First-principles data

[HISS] vacancy on an O site with F incorporated, near the interface of SiO2 on Si(001) (structure model 3), 1.8 Å from interface 1 on the amorphous SiO2 side (remark: one site in one model; its depth differs with its charge; the same calculation in HSE06 missed its lab check): transition level above valence band of Si (+1/0) = 0.96 eV, transition level above valence band of Si (0/-1) = 1.41 eV